Calculated properties

Q: What does r2SCAN give for the Σ65 (970)[001] symmetric tilt grain boundary in bcc Ta (remark: may depend on the cell's size)?
A: The largest cavity radius, center to nearest nucleus is 2.06 angstrom.